1. (331) cubic Mg₂Si surface, top layer Mg, then Si: DFT-r2SCAN γ_surf 0.85 J m⁻²
2. (110) CuRh₂Ge surface in Fm3̄m, top layer CuRh2Ge, then CuRh2Ge: DFT-r2SCAN γ_surf 1.75 J m⁻²
3. (101) SnPd surface in Pnma, top layer Pd, then SnPd: DFT-r2SCAN γ_surf 1.11 J m⁻²
4. (001) CoCu₂Sr₂O₂Se₂ surface in I4/mmm, top layer half a plane of Cu, then Se: DFT-r2SCAN γ_surf 0.80 J m⁻²
5. (001) Au₂CaSi₂ surface in I4/mmm, top layer half a plane of Au, then Si: DFT-r2SCAN γ_surf 1.18 J m⁻²
6. BaPtSi in P213, (100) surface, ending in Pt over Ba: DFT-r2SCAN γ_surf 1.05 J m⁻²
7. (111) Zn₃Y₂Ge surface in Fmmm, top layer ZnGe, then 2 Y: DFT-r2SCAN γ_surf 1.11 J m⁻²
8. rokühnite (FeCl₂·2H₂O), (110) surface plane, top layer H, then ClO: r2SCAN+U+rVV10 γ_surf 0.23 J m⁻²
9. (101̄4) rhombohedral CrLaO₃ surface, top layer O, then LaCrO: r2SCAN+U γ_surf 1.48 J m⁻²
10. (101̄1) epsilon-InNi surface in P6/mmm, top layer half a plane of Ni, then In: DFT-r2SCAN γ_surf 1.44 J m⁻²
11. (110) InPd₂Ca₅ surface in I4/mcm, top layer half a plane of Ca₄Pd₂, then Pd: DFT-r2SCAN γ_surf 0.82 J m⁻²
12. (111) gamma-SnCu₃ surface in Fm3̄m, top layer half a plane of Sn, then Cu: DFT-r2SCAN γ_surf 1.11 J m⁻²
13. (211) beta-W-type InNb₃ surface, top layer Nb, then NbIn: DFT-r2SCAN γ_surf 1.92 J m⁻²
14. (100) Y₅Si₄ surface in Pnma, top layer Si, then 2 Y: DFT-r2SCAN γ_surf 1.07 J m⁻²
15. Cu2ZnSnS4 in Pmn21, (010) surface, ending in 2 S over 2 Cu: DFT-r2SCAN γ_surf 0.25 J m⁻²
16. Ni2MnIn in Fm-3m, (111) surface, ending in half a plane of Mn over Ni: DFT-r2SCAN γ_surf 1.79 J m⁻²
17. (010) Bi₃RhMn surface in Cmmm, top layer Bi, then 2 Bi: r2SCAN+rVV10 γ_surf 0.27 J m⁻²
18. (101̄2) SnCuLa surface in P6₃/mmc, top layer CuSn, then 2 La: DFT-r2SCAN γ_surf 0.94 J m⁻²
19. (001) C₁₄H₁₆CdN₂O₆S surface in C2/c, top layer H, then 2 O: r2SCAN+rVV10 γ_surf 0.25 J m⁻²
20. (110) InAs₂Se₆ surface in C2/c, top layer Se, then As: r2SCAN+rVV10 γ_surf 0.33 J m⁻²
21. (213̄0) SnCuTm surface in P6₃/mmc, top layer Cu (out of CuSn), then Sn (out of CuSn) and 2 Tm: DFT-r2SCAN γ_surf 1.48 J m⁻²
22. (001) VZrO₄ surface in C2/m, top layer O, then O and ZrV: r2SCAN+U γ_surf 0.89 J m⁻²
23. (101̄4) GeSbTe₃ surface in R3̄, top layer Te, then Ge: r2SCAN+rVV10 γ_surf 0.39 J m⁻²
24. (101̄1) Al₂CaGe₂ surface in P3̄m1, top layer Al, then Ge: DFT-r2SCAN γ_surf 0.65 J m⁻²